First-principles data

* aluminum–antimony neutral-atom pair in isolation, lowest electronic state found, relative to the separate atoms: scalar-relativistic PBE0 (remark: not checked against measurements) pair interaction energy at an interatomic distance of 0.6 Å 734.7 eV, pair interaction energy at an interatomic distance of 0.7 Å 455.6 eV, pair interaction energy at an interatomic distance of 0.8 Å 279.7 eV, pair interaction energy at an interatomic distance of 0.9 Å 172.6 eV, pair interaction energy at an interatomic distance of 1 Å 109.3 eV, pair interaction energy at an interatomic distance of 1.1 Å 71.29 eV
* aluminum–niobium neutral-atom pair in isolation, lowest electronic state found, relative to the separate atoms: scalar-relativistic MP2 (remark: not checked against measurements) pair interaction energy at an interatomic distance of 0.25 Å 6094.4 eV, pair interaction energy at an interatomic distance of 0.3 Å 3969.2 eV, pair interaction energy at an interatomic distance of 0.35 Å 2729.4 eV, pair interaction energy at an interatomic distance of 0.4 Å 1963.4 eV, pair interaction energy at an interatomic distance of 0.45 Å 1445.3 eV, pair interaction energy at an interatomic distance of 0.5 Å 1061.1 eV
* nitrogen–molybdenum neutral-atom pair in isolation, lowest electronic state found, relative to the separate atoms: scalar-relativistic Hartree-Fock (remark: not checked against measurements) pair interaction energy at an interatomic distance of 1 Å 35.22 eV, pair interaction energy at an interatomic distance of 1.1 Å 18.98 eV, pair interaction energy at an interatomic distance of 1.2 Å 9.736 eV, pair interaction energy at an interatomic distance of 1.3 Å 4.545 eV, pair interaction energy at an interatomic distance of 1.4 Å 1.806 eV, pair interaction energy at an interatomic distance of 1.5 Å 0.549 eV
* an isolated pair of neutral V and Bi atoms, lowest electronic state found, relative to the separate atoms: scalar-relativistic LDA (remark: not checked against measurements; lacks spin-orbit coupling, which matters here) pair interaction energy at an interatomic distance of 1 Å 194.0 eV, pair interaction energy at an interatomic distance of 1.1 Å 129.1 eV, pair interaction energy at an interatomic distance of 1.2 Å 86.15 eV, pair interaction energy at an interatomic distance of 1.3 Å 56.60 eV, pair interaction energy at an interatomic distance of 1.4 Å 36.62 eV, pair interaction energy at an interatomic distance of 1.5 Å 23.47 eV
* phosphorus–yttrium neutral-atom pair in isolation, lowest electronic state found, relative to the separate atoms: scalar-relativistic PBE0 (remark: not checked against measurements) pair interaction energy at an interatomic distance of 0.5 Å 1154.1 eV, pair interaction energy at an interatomic distance of 0.6 Å 650.9 eV, pair interaction energy at an interatomic distance of 0.7 Å 401.7 eV, pair interaction energy at an interatomic distance of 0.8 Å 264.5 eV, pair interaction energy at an interatomic distance of 0.9 Å 176.1 eV, pair interaction energy at an interatomic distance of 1 Å 116.3 eV
* sulfur–antimony neutral-atom pair in isolation, lowest electronic state found, relative to the separate atoms: scalar-relativistic LDA (remark: not checked against measurements) pair interaction energy at an interatomic distance of 2 Å -4.172 eV, pair interaction energy at an interatomic distance of 2.2 Å -4.844 eV
* carbon–hafnium neutral-atom pair in isolation, lowest electronic state found, relative to the separate atoms: scalar-relativistic LDA (remark: not checked against measurements; lacks spin-orbit coupling, which matters here) pair interaction energy at an interatomic distance of 1.4 Å -1.226 eV, pair interaction energy at an interatomic distance of 1.5 Å -3.744 eV, pair interaction energy at an interatomic distance of 1.6 Å -5.178 eV
* an isolated pair of neutral Be and I atoms, lowest electronic state found, relative to the separate atoms: scalar-relativistic CCSD(T) (remark: not checked against measurements) pair interaction energy at an interatomic distance of 0.45 Å 652.0 eV, pair interaction energy at an interatomic distance of 0.5 Å 495.9 eV, pair interaction energy at an interatomic distance of 0.6 Å 293.7 eV, pair interaction energy at an interatomic distance of 0.7 Å 179.2 eV, pair interaction energy at an interatomic distance of 0.8 Å 113.9 eV, pair interaction energy at an interatomic distance of 0.9 Å 75.37 eV
* titanium–lead neutral-atom pair in isolation, lowest electronic state found, relative to the separate atoms: scalar-relativistic MP2 (remark: not checked against measurements; lacks spin-orbit coupling, which matters here) pair interaction energy at an interatomic distance of 1 Å 190.5 eV, pair interaction energy at an interatomic distance of 1.1 Å 126.9 eV, pair interaction energy at an interatomic distance of 1.2 Å 85.36 eV, pair interaction energy at an interatomic distance of 1.3 Å 57.57 eV, pair interaction energy at an interatomic distance of 1.4 Å 38.97 eV, pair interaction energy at an interatomic distance of 1.5 Å 26.27 eV
* rubidium–ruthenium neutral-atom pair in isolation, lowest electronic state found, relative to the separate atoms: scalar-relativistic r2SCAN (remark: not checked against measurements) pair interaction energy at an interatomic distance of 2.2 Å 0.285 eV, pair interaction energy at an interatomic distance of 2.4 Å -0.282 eV, pair interaction energy at an interatomic distance of 2.6 Å -0.645 eV
* an isolated pair of neutral Se and Nb atoms, lowest electronic state found, relative to the separate atoms: scalar-relativistic LDA (remark: not checked against measurements) pair interaction energy at an interatomic distance of 0.7 Å 653.9 eV, pair interaction energy at an interatomic distance of 0.8 Å 400.5 eV, pair interaction energy at an interatomic distance of 0.9 Å 255.1 eV, pair interaction energy at an interatomic distance of 1 Å 164.6 eV, pair interaction energy at an interatomic distance of 1.1 Å 106.6 eV, pair interaction energy at an interatomic distance of 1.2 Å 69.10 eV
* gold–lead neutral-atom pair in isolation, lowest electronic state found, relative to the separate atoms: scalar-relativistic CCSD(T) (remark: not checked against measurements) pair interaction energy at an interatomic distance of 0.45 Å 8374.6 eV, pair interaction energy at an interatomic distance of 0.9 Å 640.8 eV, pair interaction energy at an interatomic distance of 1 Å 404.8 eV, pair interaction energy at an interatomic distance of 1.1 Å 260.6 eV
* fluorine–aluminum neutral-atom pair in isolation, lowest electronic state found, relative to the separate atoms: scalar-relativistic r2SCAN (remark: not checked against measurements) pair interaction energy at an interatomic distance of 1.4 Å -5.418 eV
* cobalt–selenium neutral-atom pair in isolation, lowest electronic state found, relative to the separate atoms: scalar-relativistic LDA (remark: not checked against measurements) pair interaction energy at an interatomic distance of 2 Å -4.824 eV
* zirconium–tantalum neutral-atom pair in isolation, lowest electronic state found, relative to the separate atoms: scalar-relativistic CCSD(T) (remark: not checked against measurements) pair interaction energy at an interatomic distance of 0.9 Å 356.7 eV, pair interaction energy at an interatomic distance of 1 Å 217.4 eV
* calcium–nickel neutral-atom pair in isolation, lowest electronic state found, relative to the separate atoms: scalar-relativistic CCSD(T) (remark: not checked against measurements) pair interaction energy at an interatomic distance of 1.1 Å 38.19 eV, pair interaction energy at an interatomic distance of 1.2 Å 22.70 eV, pair interaction energy at an interatomic distance of 1.3 Å 13.03 eV, pair interaction energy at an interatomic distance of 1.4 Å 7.155 eV, pair interaction energy at an interatomic distance of 1.5 Å 3.663 eV, pair interaction energy at an interatomic distance of 1.6 Å 1.630 eV
* yttrium–technetium neutral-atom pair in isolation, lowest electronic state found, relative to the separate atoms: scalar-relativistic MP2 (remark: not checked against measurements; less sure, as one determinant describes the pair poorly) pair interaction energy at an interatomic distance of 0.6 Å 1370.7 eV, pair interaction energy at an interatomic distance of 2 Å -2.781 eV
* beryllium–molybdenum neutral-atom pair in isolation, lowest electronic state found, relative to the separate atoms: scalar-relativistic CCSD(T) (remark: not checked against measurements) pair interaction energy at an interatomic distance of 0.8 Å 84.16 eV, pair interaction energy at an interatomic distance of 0.9 Å 51.95 eV, pair interaction energy at an interatomic distance of 1 Å 32.29 eV, pair interaction energy at an interatomic distance of 1.1 Å 20.55 eV, pair interaction energy at an interatomic distance of 1.2 Å 13.65 eV, pair interaction energy at an interatomic distance of 1.3 Å 9.356 eV
* aluminum–mercury neutral-atom pair in isolation, lowest electronic state found, relative to the separate atoms: scalar-relativistic PBE0 (remark: not checked against measurements) pair interaction energy at an interatomic distance of 0.25 Å 9755.9 eV, pair interaction energy at an interatomic distance of 0.3 Å 6259.0 eV, pair interaction energy at an interatomic distance of 0.35 Å 4221.4 eV, pair interaction energy at an interatomic distance of 0.4 Å 2949.4 eV, pair interaction energy at an interatomic distance of 0.45 Å 2105.9 eV, pair interaction energy at an interatomic distance of 0.5 Å 1529.8 eV
* argon–calcium neutral-atom pair in isolation, lowest electronic state found, relative to the separate atoms: scalar-relativistic MP2 (remark: not checked against measurements) pair interaction energy at an interatomic distance of 3 Å 0.267 eV, pair interaction energy at an interatomic distance of 3.25 Å 0.162 eV, pair interaction energy at an interatomic distance of 3.5 Å 0.091 eV, pair interaction energy at an interatomic distance of 3.75 Å 0.044 eV, pair interaction energy at an interatomic distance of 4 Å 0.016 eV
* beryllium–carbon neutral-atom pair in isolation, lowest electronic state found, relative to the separate atoms: scalar-relativistic PBE0 (remark: not checked against measurements) pair interaction energy at an interatomic distance of 0.25 Å 425.1 eV, pair interaction energy at an interatomic distance of 0.3 Å 283.6 eV, pair interaction energy at an interatomic distance of 0.35 Å 195.8 eV, pair interaction energy at an interatomic distance of 0.4 Å 139.5 eV, pair interaction energy at an interatomic distance of 0.45 Å 102.6 eV, pair interaction energy at an interatomic distance of 0.5 Å 77.66 eV
* palladium–tungsten neutral-atom pair in isolation, lowest electronic state found, relative to the separate atoms: scalar-relativistic CCSD(T) (remark: not checked against measurements; lacks spin-orbit coupling, which matters here) pair interaction energy at an interatomic distance of 1.1 Å 143.6 eV, pair interaction energy at an interatomic distance of 1.2 Å 87.97 eV, pair interaction energy at an interatomic distance of 1.3 Å 53.55 eV, pair interaction energy at an interatomic distance of 1.4 Å 32.18 eV, pair interaction energy at an interatomic distance of 1.5 Å 18.85 eV, pair interaction energy at an interatomic distance of 1.6 Å 10.66 eV
* zirconium–barium neutral-atom pair in isolation, lowest electronic state found, relative to the separate atoms: scalar-relativistic MP2 (remark: not checked against measurements) pair interaction energy at an interatomic distance of 1.4 Å 59.18 eV, pair interaction energy at an interatomic distance of 1.5 Å 39.79 eV, pair interaction energy at an interatomic distance of 1.6 Å 26.60 eV, pair interaction energy at an interatomic distance of 1.8 Å 11.45 eV, pair interaction energy at an interatomic distance of 2 Å 4.242 eV, pair interaction energy at an interatomic distance of 2.2 Å 0.930 eV
* an isolated pair of neutral Rh and Ir atoms, lowest electronic state found, relative to the separate atoms: scalar-relativistic PBE0 (remark: not checked against measurements; lacks spin-orbit coupling, which matters here) pair interaction energy at an interatomic distance of 1.8 Å 0.707 eV, pair interaction energy at an interatomic distance of 2 Å -2.076 eV, pair interaction energy at an interatomic distance of 2.2 Å -2.881 eV
* an isolated pair of neutral P and Kr atoms, lowest electronic state found, relative to the separate atoms: scalar-relativistic MP2 (remark: not checked against measurements) pair interaction energy at an interatomic distance of 0.5 Å 1110.6 eV, pair interaction energy at an interatomic distance of 0.6 Å 623.2 eV, pair interaction energy at an interatomic distance of 0.7 Å 377.0 eV, pair interaction energy at an interatomic distance of 0.8 Å 245.3 eV, pair interaction energy at an interatomic distance of 0.9 Å 166.9 eV, pair interaction energy at an interatomic distance of 1 Å 114.7 eV
* oxygen–ruthenium neutral-atom pair in isolation, lowest electronic state found, relative to the separate atoms: scalar-relativistic ωB97M-V (remark: not checked against measurements) pair interaction energy at an interatomic distance of 0.45 Å 956.7 eV, pair interaction energy at an interatomic distance of 0.5 Å 709.0 eV, pair interaction energy at an interatomic distance of 0.6 Å 386.5 eV, pair interaction energy at an interatomic distance of 0.7 Å 207.4 eV, pair interaction energy at an interatomic distance of 0.8 Å 112.1 eV, pair interaction energy at an interatomic distance of 0.9 Å 60.89 eV
* bromine–krypton neutral-atom pair in isolation, lowest electronic state found, relative to the separate atoms: scalar-relativistic Hartree-Fock (remark: not checked against measurements) pair interaction energy at an interatomic distance of 0.3 Å 8104.8 eV, pair interaction energy at an interatomic distance of 0.35 Å 5485.5 eV, pair interaction energy at an interatomic distance of 0.4 Å 3817.1 eV, pair interaction energy at an interatomic distance of 0.45 Å 2727.6 eV, pair interaction energy at an interatomic distance of 0.5 Å 2021.1 eV, pair interaction energy at an interatomic distance of 0.6 Å 1127.8 eV
* germanium–platinum neutral-atom pair in isolation, lowest electronic state found, relative to the separate atoms: scalar-relativistic LDA (remark: not checked against measurements) pair interaction energy at an interatomic distance of 0.8 Å 504.3 eV, pair interaction energy at an interatomic distance of 0.9 Å 307.5 eV
* cobalt–gold neutral-atom pair in isolation, lowest electronic state found, relative to the separate atoms: scalar-relativistic ωB97M-V (remark: not checked against measurements) pair interaction energy at an interatomic distance of 1.4 Å 26.76 eV, pair interaction energy at an interatomic distance of 1.5 Å 16.78 eV, pair interaction energy at an interatomic distance of 1.6 Å 10.23 eV, pair interaction energy at an interatomic distance of 1.8 Å 2.847 eV, pair interaction energy at an interatomic distance of 2 Å -0.321 eV, pair interaction energy at an interatomic distance of 2.2 Å -1.482 eV
* strontium–tellurium neutral-atom pair in isolation, lowest electronic state found, relative to the separate atoms: scalar-relativistic MP2 (remark: not checked against measurements) pair interaction energy at an interatomic distance of 2.6 Å -2.344 eV
* nitrogen–nickel neutral-atom pair in isolation, lowest electronic state found, relative to the separate atoms: scalar-relativistic r2SCAN (remark: not checked against measurements) pair interaction energy at an interatomic distance of 0.4 Å 787.4 eV, pair interaction energy at an interatomic distance of 0.45 Å 556.4 eV, pair interaction energy at an interatomic distance of 0.5 Å 390.1 eV, pair interaction energy at an interatomic distance of 0.6 Å 197.5 eV, pair interaction energy at an interatomic distance of 0.7 Å 105.3 eV, pair interaction energy at an interatomic distance of 0.8 Å 58.49 eV
* sodium–technetium neutral-atom pair in isolation, lowest electronic state found, relative to the separate atoms: scalar-relativistic Hartree-Fock (remark: not checked against measurements) pair interaction energy at an interatomic distance of 1.8 Å 5.244 eV, pair interaction energy at an interatomic distance of 2 Å 3.041 eV, pair interaction energy at an interatomic distance of 2.2 Å 1.869 eV, pair interaction energy at an interatomic distance of 2.4 Å 1.216 eV